{"formula": "monoclinic Cd6SeS3Te2", "sg": "#5", "case": "shear strain of +1.2% between the [100] and [010] directions", "xc": "r2SCAN meta-GGA", "lowest zone-center optical phonon frequency (negative if imaginary) [cm-1]": 36.71}